DFT results

## CH3C(C)CHC(CH2)CH2(ads) on Ru(10-15)
optB88-vdW//rev-vdW-DF2 results
remark: the same calculation in rev-vdW-DF2 missed its lab check
ΔE_f [CH4(g)/H2(g) reference]: 4.65 eV